First-principles data

r2SCAN+rVV10 predicts that the PtS₂/PbI₂ vdW heterojunction has an interface dipole of 0.093 eV.

DFT-r2SCAN predicts that Se on O's site in amorphous Hf2Si2O5N2 (mean over sites, Fermi level at the valence band's top, against trigonal Se and O2 molecules) (remark: the same calculation in HSE06 failed its lab check in oxides; a learned potential made the glass) has a formation energy (charge +2) of 3.52 eV, a formation energy (charge +1) of 4.31 eV, a formation energy (charge 0) of 4.71 eV and a formation energy (charge -1) of 7.87 eV.

DFT-HSE06 predicts that a lanthanum vacancy in rhombohedral La₂MgNiO₆ in R3̄, rhombohedral (remark: further charges may be stable) has a transition level above valence band (+1/-1) of 0.68 eV, a transition level below conduction band (+1/-1) of 1.99 eV, a transition level above valence band (-1/-2) of 0.93 eV and a transition level below conduction band (-1/-2) of 1.74 eV.

r2SCAN with HSE06 band edges gives a native oxygen interstitial in monoclinic Zn₃(AsO₄)₂ in P2₁/c, monoclinic a transition level above valence band (+2/+1) of 1.60 eV, a transition level below conduction band (+2/+1) of 2.78 eV, a transition level above valence band (+1/0) of 1.65 eV, a transition level below conduction band (+1/0) of 2.73 eV, a transition level above valence band (0/-2) of 2.80 eV and a transition level below conduction band (0/-2) of 1.58 eV.

r2SCAN+SOC gives tetragonal CaMnIrP₂ in I4̄m2, tetragonal an orbital moments (spins along c, Mn) of 0.006 μB, an orbital moments (spins along [1 −1 0], Mn) of 0.041 μB and an orbital moments (spins along [1 −1 0], Ir) of -0.015 μB.

DFT-r2SCAN gives the 193Ir Mössbauer spectrum of IrPtZn6 in Pmm2 a quadrupole splitting (Ir) of 0.80 mm/s, a field gradient Vzz (Ir) of 4.53 ×10²¹ V/m² and a field gradient's asymmetry (Ir) of 0.96.

DFT-r2SCAN predicts that trigonal HgRu₂O₆ in P3̄1m, trigonal has a field gradient Vzz (Hg) of 7.82 ×10²¹ V/m², a field gradient's asymmetry (Hg) of 0.39, a quadrupole coupling size (Hg) of 73.2 MHz and a highest NQR line (Hg) of 37.5 MHz.

r2SCAN with HSE06 band edges gives interstitial Zn in ZnV2O6 in Pbcn (in the growth that favours it most) a formation energy with Fermi level in mid gap of 0.93 eV.

DFT-r2SCAN predicts that the 193Ir Mössbauer resonance in orthorhombic Y₅Ir₂Ag₂ in Cmce, orthorhombic has a quadrupole splitting (Ir) of -2.58 mm/s, a field gradient Vzz (Ir) of -15.0 ×10²¹ V/m² and a field gradient's asymmetry (Ir) of 0.85.

r2SCAN with HSE06 band edges gives Fe on Nb's site in Nb2MoO8 in P1 (site 1a at 0.37 0.13 0.26, in the growth that favours it most) a formation energy with Fermi level at valence band top (charge +1) of 2.08 eV, a formation energy with Fermi level at valence band top (charge 0) of 2.72 eV, a formation energy with Fermi level at valence band top (charge -1) of 4.05 eV and a formation energy with Fermi level at valence band top (charge -2) of 6.06 eV.

GW (G₀W₀@r2SCAN) predicts that monoclinic Ag₂ZnSiO₄ in Pc, monoclinic has a calculated band gap of 2.91 eV.

GW (G₀W₀@r2SCAN) gives monoclinic USb₂O₆ in C2/m, monoclinic a calculated least direct gap of 2.93 eV, a calculated band gap with spin-orbit coupling of 2.75 eV and a calculated least direct gap with spin-orbit coupling of 2.75 eV.